Computed values

1. diamond cubic elemental silicon, Al-Ni pair (Al_Si–Ni_i), charge 0, spin 1/2, about Cs symmetry, nucleus: Si with 1 Ni at 2.31 Å, 3 Si at 2.34 to 2.37 Å and 1 Al at 2.56 Å, 2.31 Å from the atom with the most spin, mean of 2 alike: PBEsol on HSE06 geometries (remark: the isotropic part lacks core polarization) ²⁹Si isotropic hf coupling (Axx + Ayy + Azz)/3 -5.95 MHz, anisotropic ²⁹Si hyperfine constant b (A∥ = a + 2b) -9.20 MHz